Simulation summary

PET-OMAD-S (machine-learned potential) run on elpasolite cesium lithium lanthanum chloride (Fm-3m), +2.25% shear strain between [001] and [110] finished: E(ε) − E(0) = -1.579 meV atom⁻¹, shear stress σ_s = -0.090 GPa